With HSE06, we obtain for Pb substituting for Pd (11-fold site) in hexagonal Pd2Ge (P-62m) (8.33% Pb) a density of states N(E) averaged over approximately E_F ± 0.4 eV of 0.260 states/eV per atom.
With PBEsol, we obtain for a neutral V vacancy in TiVO4 (Pnc2) (24-atom cell) a density of states N(E) averaged over approximately E_F ± 0.4 eV of 0.362 states/eV per atom, a DOS spin polarization near E_F of -25.18 %, a total spin moment m_s of the cell of 0.979 μB and a maximum local spin moment of 0.141 μB.